| Compound | Symmetry | System | Method | Remark | Calculated energy gap [eV] |
|---|---|---|---|---|---|
| tetragonal Cd3S2Te | #119 | - | r²SCAN | - | 0.99 |
| orthorhombic Ga3AlPSb3 | #25 | - | HSE | - | 0.78 |
| orthorhombic MgCd3Te4 | #25 | - | CAM-B3LYP | - | 4.34 |
| tetragonal TaZnGaSi | #119 | - | PBEsol+SOC | - | 0.00 |
| tetragonal SrNi2Si2 | #139 | - | HSE12s | - | 0.00 |
| orthorhombic Cu2GeSSe2 | #36 | - | rev-vdW-DF2 | doubtful: the gap is so narrow that the bands may be crossed or inverted | 0.07 |
| orthorhombic Sn3Si2Ge | #44 | -1.5% (001) biaxial strain | PBE0-1/3 | - | 1.81 |
| monoclinic Ca2LaYZn2 | #6 | - | LDA | - | 0.00 |